{"formula": "SiO2 on Si(001)", "case": "Si atom (bonded to 1 O at 1.64 Å and 3 Si at 2.40 to 2.58 Å; 1.3 Å from the defect's centre; 0.6 Å into the Si from the interface) at an O vacancy (charge 0; 0.3 Å into the Si from the interface) in a stack", "xc": "HSE06 ΔSCF", "remark": "atoms' shifts narrowly missed their lab check; one small model of the interface; the frozen core made Si's shifts 12% too large in test molecules", "core-level Si 2p binding-energy shift (relative to the same atom without the defect) [eV]": -0.69}
{"formula": "zinc-blende CdS", "sg": "F-43m", "case": "interstitial Ta", "xc": "DD-RSH-CAM", "distance from the Ta atom to its nearest neighbour, S (charge +5) [Å]": 2.28, "distance from the Ta atom to its nearest neighbour, S (charge +4) [Å]": 2.34, "distance from the Ta atom to its nearest neighbour, S (charge +3) [Å]": 2.43, "distance from the Ta atom to its nearest neighbour, S (charge +2) [Å]": 2.31, "distance from the Ta atom to its nearest neighbour, S (charge +1) [Å]": 2.42}
{"formula": "aluminum nitride", "sg": "P6_3mc, hexagonal", "case": "lattice Al atom given an initial recoil energy, wurtzite structure, bonded to 4 N, 192-atom cell at 0 K, kicked about 3° off the line of one of its bonds, away from that neighbour, 67° from pointing at a bonded neighbour, 72° from the c axis, on a line that passes 1.3 Å from the Al atom 4.2 Å ahead, one trajectory after a recoil of 29.7 eV", "xc": "HSE06 on r²SCAN geometries", "remark": "not checked against measurements", "potential energy over the perfect crystal's (at the trajectory's highest frame) [eV]": 22.82}
{"formula": "substitutional Cl on the O site in the Ti3AlC(001)/m-HfO2(001)/Ti3AlC(001) metal–insulator–metal stack", "case": "2.2 Å from the electrode's outer plane at interface 1, at a site bonded to 2 Hf + 1 Ti, 7.5×10¹³ per cm²", "xc": "LAK", "remark": "one site in one model; the defect moves or rebonds away from this site; not checked against measurements", "formation energy at the electrode's Fermi level (against Cl2 molecules and O2 molecules) [eV]": 4.51}
{"formula": "gas-phase negative ion formation via e⁻ + PtS2 → PtS + S⁻", "xc": "r²SCAN-D4//ωB97X-D3(BJ)", "remark": "not checked against measurements", "thermochemical threshold energy at 0 K [eV]": 1.69}
{"formula": "the gas-phase dissociation Ir(C5Me5)(C2H4)⁺ → Ir(C2H4) + C5Me5⁺", "xc": "ωB97M-V//ωB97X-D3(BJ)", "remark": "not checked against measurements", "dissociation energy at 0 K [eV]": 4.72}
{"formula": "diamond cubic silicon", "case": "V_Si-As_Si, net spin 1 μB at charge 0 and 0 μB at charge -1", "xc": "DD-r²SCAN", "remark": "the spin is unsure", "mass-weighted displacement ΔQ between the charge states (0/-1) [amu^½ Å]": 4.20, "largest displacement of an atom between the charge states (0/-1) [Å]": 0.42}
{"formula": "Ir(111), with a quarter layer of O in fcc hollows (2×2)", "case": "surface Ir atom (bonded to 9 Ir, and to Si of the adsorbate; 1.2 Å below the adsorbate-free surface's top heavy atom) beside intact adsorbed SiH2, coverage 0.98 per nm²", "xc": "PBEsol ΔSCF on r²SCAN+rVV10 geometries", "remark": "its lab check passed, but had no case like this; at best metastable, as a reacted form is lower; a bond of the surface opens", "core-level Ir 4f7/2 binding energy (from the Fermi level, calibrated to one measured line) [eV]": 60.29, "core-level Ir 4f7/2 binding-energy shift (relative to the substrate's own line) [eV]": -0.52}
{"formula": "5-layer stack of WS2 in AbA BcB AbA BaB CbC stacking", "case": "sites lettered from the bottom, anions in capitals", "xc": "LDA", "remark": "not checked against measurements", "mean electrostatic potential at layer 2's atoms minus layer 1's (from the bottom) [mV]": -65.6, "mean electrostatic potential at layer 3's atoms minus layer 2's (from the bottom) [mV]": 76.4, "mean electrostatic potential at layer 4's atoms minus layer 3's (from the bottom) [mV]": 0.9, "mean electrostatic potential at layer 5's atoms minus layer 4's (from the bottom) [mV]": 66.6}
{"formula": "rutile TiO2 with 1 Mg for Ti and 2 interstitial H in 16 formula units", "case": "lowest arrangement found, stress-free, space group P-1", "xc": "HSE06 on r²SCAN+rVV10 geometries", "remark": "not checked against measurements; the rutile cell can't hold a distortion that may lower it", "calculated band gap [eV]": 3.61}
{"formula": "HF adsorbed on diamond(111), with one H on each top C atom", "case": "coverage 1.14 per nm², intact", "xc": "ωB97M-V//r²SCAN+rVV10", "remark": "not checked against measurements", "adsorption energy (negative if bound) [eV]": -0.11}
{"formula": "Cl_S in free-standing monolayer 1T-HfS2", "xc": "HSE06", "remark": "a shallow level, mostly set by the cell's size; depends on the cell's size; such values missed their lab check", "transition level above valence band (+1/0) [eV]": 1.91, "transition level below conduction band (+1/0) [eV]": 0.27, "transition level relative to the vacuum level (+1/0) [eV]": -5.15}